DFT results

rSCAN gives monoclinic Pb3Se2Sn2Te3(1 0 0) surface in No. 12 (12.8 Å film) an electron affinity of 4.01 eV.